Ti2CN in P4/mmm, neutral v(C) center, 32-atom supercell, elemental reference states by PET-OMat-S (machine-learned potential) -> formation enthalpy 0.85 eV
YInAlN3 in P3m1, neutral v(Al) center, 24-atom supercell, elemental reference states by AM05 (remark: doubtful: it includes the strain energy of another functional's geometry) -> formation enthalpy 7.03 eV
Ge2Si in Cm, neutral Si(Ge) center (next to 4 Ge), germanium-rich, 30 atoms/cell by GGA-PBE -> formation enthalpy -0.01 eV
herzenbergite (SnS), neutral Sn(S) center, sulfur-rich, 32 atoms/cell by PET-OMat-S (machine-learned potential) (remark: doubtful: it includes the strain energy of another functional's geometry) -> formation enthalpy 3.22 eV
BiSbSeTe2, neutral v(Sb) center in a sheet, 35-atom supercell, elemental reference states by PBE+D3(BJ) (remark: doubtful: it includes the strain energy of another functional's geometry) -> formation enthalpy 2.71 eV
spinel CdGa2O4 in Fd-3m, neutral Cd vacancy, 28-atom cell, from the pure elements by GGA-PBEsol -> formation enthalpy 5.48 eV
fcc Cu, neutral O(i) center, 27-atom supercell, elemental reference states by GGA-PBEsol (remark: doubtful) -> formation enthalpy 0.42 eV
LiSr2CoN2 in P4_2/mnm, neutral Li(Co) center, 24-atom supercell, elemental reference states by MACE-MPA-0 (machine-learned potential) -> formation enthalpy -0.03 eV
Pb4SeTe3 in R-3m, neutral v(Se) center, 32-atom supercell, elemental reference states by DFT-LDA -> formation enthalpy 2.29 eV
LaRu2Al2B in P4/mmm, neutral Ru-on-Al antisite, 24-atom cell, from the pure elements by GGA-PBEsol (remark: doubtful: it includes the strain energy of another functional's geometry) -> formation enthalpy 2.48 eV
GeSi3 in Amm2, neutral v(Si) center (next to 4 Si), in-plane strain: +0.75% biaxial, plane: (11-20), cell size: 32 atoms, μ_Ge at the Ge-rich limit by GGA-PBEsol (remark: doubtful) -> formation enthalpy 3.22 eV
Si3CGe2 in P3m1, neutral v(Si) center (next to 4 Ge), 24-atom supercell, elemental reference states by PET-OMat-S (machine-learned potential) -> formation enthalpy 1.33 eV
rock-salt ScN in Fm-3m, neutral Sc vacancy, 32-atom cell, Sc-rich by DFT-LDA (remark: doubtful: it includes the strain energy of another functional's geometry) -> formation enthalpy 10.09 eV
L12 LuGa3, neutral Ga(i) center, lutetium-rich, 32 atoms/cell by r²SCAN (remark: doubtful) -> formation enthalpy 1.68 eV
fcc Al, neutral N(i) center, 36-atom supercell, elemental reference states by GGA-PBEsol -> formation enthalpy -0.98 eV
CuAlSnO4 in Imma, neutral Cu(i) center, 28-atom supercell, elemental reference states by GGA-PBE -> formation enthalpy 2.12 eV
zinc-blende GaAs in F-43m, neutral Ga interstitial, 54-atom cell, As-rich by MACE-MPA-0 (machine-learned potential) -> formation enthalpy 2.89 eV
Fe3CoB4 in Amm2, neutral C(i) center, 24-atom supercell, elemental reference states by r²SCAN (remark: doubtful: it includes the strain energy of another functional's geometry) -> formation enthalpy 3.93 eV
MgZnSiO4 in Imma, neutral v(Zn) center, 28-atom supercell, elemental reference states by r2SCAN+D4 -> formation enthalpy 5.47 eV
monoclinic HfO2 in P21/c, neutral Hf vacancy, 24-atom cell, O-rich by r²SCAN (remark: doubtful: it includes the strain energy of another functional's geometry) -> formation enthalpy 5.74 eV
double perovskite Cs2AgInBr6 in Fm-3m, neutral v(In) center, 40-atom supercell, elemental reference states by r²SCAN (remark: doubtful) -> formation enthalpy 4.53 eV
δ′-NbN in P6_3/mmc, neutral v(Nb) center, niobium-rich, 36 atoms/cell by r²SCAN -> formation enthalpy 2.37 eV
AlGa3N4 in P3m1, neutral v(Al) center, 32-atom supercell, elemental reference states by PET-OMat-S (machine-learned potential) -> formation enthalpy 8.61 eV
CdPtF6 in R-3, neutral Cd(Pt) center, 32-atom supercell, elemental reference states by GGA-PBE (remark: doubtful: it includes the strain energy of another functional's geometry) -> formation enthalpy 0.95 eV
Nb3Al5 in Pmmm, neutral v(Al) center (site 2 of 4), niobium-rich, 32 atoms/cell by GGA-PBEsol -> formation enthalpy 1.10 eV
NaO in P-62m, neutral v(Na) center (site 1 of 2), sodium-rich, 36 atoms/cell by PET-OMat-S (machine-learned potential) -> formation enthalpy 2.29 eV
TaNbC2 in R-3m, neutral O(i) center, 32-atom supercell, elemental reference states by GGA-PBE -> formation enthalpy 1.98 eV
TaNbSi2C4 in P3m1, neutral v(C) center (next to 3 Si and 1 Ta), 32-atom supercell, elemental reference states by GGA-PBE (remark: doubtful: it includes the strain energy of another functional's geometry) -> formation enthalpy 1.79 eV
GaAl2N3 in P3m1, neutral v(N) center (next to 1 Al and 3 Ga), 24-atom supercell, elemental reference states by PBE+D3(BJ) (remark: doubtful: it includes the strain energy of another functional's geometry) -> formation enthalpy 3.73 eV
Mg3ZnF8 in Immm, neutral F vacancy (site 2 of 3), 36-atom cell, from the pure elements by PBE+D3 (remark: doubtful: it includes the strain energy of another functional's geometry) -> formation enthalpy 6.03 eV
InAl5As6 in P3m1, neutral In(Al) center (site 4 of 5), 48-atom supercell, elemental reference states by SevenNet-0+D3(BJ) (machine-learned potential) -> formation enthalpy 0.54 eV
TaNb3PN3 in Pm, neutral H(i) center, 32-atom supercell, elemental reference states by r²SCAN -> formation enthalpy 0.30 eV